First-principles data

At the r²SCAN level, an O atom (neighbours Ga at 1.84 Å (which has 4 O), Ga at 1.93 Å (4 O), Zn at 2.11 Å (5 O), In at 2.39 Å (4 O); 2.43 Å from the defect) at an O vacancy holding one H (charge +1; as H on metal; the missing O was bonded to 3 In and 1 Ga; nearest metals In at 1.9 Å, In at 2.1 Å, Ga at 2.4 Å, In at 2.4 Å and Ga at 3.3 Å) in amorphous-phase InGaZnO4 (remark: not checked against measurements; a learned potential made the glass; includes a lasting rearrangement of the glass; without the cell's charged background, about 0.2 eV higher per unit of positive charge; with the core hole its sign may differ) shows an initial-state O 1s binding energy relative to the average for oxygen in the defect-free film of 0.56 eV and an initial-state O 1s core-level binding energy shift relative to the same atom in the defect-free structure of 0.89 eV.